DFT results

MS2 gives PtCu2Al (P4/mmm) a mean atomic volume of 13 Å3/atom.
r²SCAN+D3(BJ)-ATM+SOC gives Ag3Cs3As2 (R-3m) a mean atomic volume of 33 Å3/atom.